Calculated properties

compound & symmetry & method & remark & energy of mixing from ZrSnS4 and ZrPtS4 in the Imma structure [meV/atom] \\
\hline
monoclinic Zr₂SnPtS₈ & No. 12 & rev-vdW-DF2 & doubtful: the cell and its end members may not have kept one structure & -8.417 \\